Simulation summary

- NdPS in Pnma, No. 62, (101)-oriented surface: r²SCAN+rVV10 E_surf 0.83 J m-2
- Dy₄Te₃S₄ in C2/m, No. 12, (131)-oriented surface: r2SCAN E_surf 0.53 J m-2